Simulation summary

Formula & Space group & System & Functional & Result \\
\hline
orthorhombic Co$_2$NiSi$_6$ & Immm & (001) slab, 11.2 Å thick film & LDA & near-Fermi-level density of states (DOS, window half-width ≈ 0.2 eV) 0.444 states/eV per atom \\
InGaAl2P4 & R3m & Pb substituting for Al (site 1 of 2), 1 in 8 & r2SCAN & substitution energy E$_{sub}$ 2.70 eV \\
HfTiGe$_2$Te$_8$ & - & sheet & PBE & E$_{vac}$ − E$_{VBM}$ 4.64 eV \\
trigonal Zn$_6$S$_2$Se$_3$Te & P3m1 & - & PBE+D3 & computed largest energy gap near the Fermi level 0.379 eV; computed E$_{LUMO}$ − E$_{HOMO}$ 0.379 eV \\
orthorhombic InB$_2$Sb$_3$ & Imm2 & - & PBE & average volume per atom 23.2 Å3/atom \\
orthorhombic TaW & Cmmm & - & PW91 & near-Fermi-level density of states (DOS, window half-width ≈ 0.2 eV) 0.699 states/eV per atom; average electron speed at the Fermi level 6.707 10⁵ m/s \\
orthorhombic In$_2$BAs$_3$ & Imm2 & (100) slab, 3.9 Å thick film & PW91 & computed bandgap energy 1.19 eV \\
NiAs-type PtBi & P63/mmc & neutral Pt-on-Bi antisite, 32-atom cell & LDA & avg. 1NN radial relaxation around the defect (+ outward, − inward) -0.106 Å; maximum atomic displacement in the host lattice 0.112 Å \\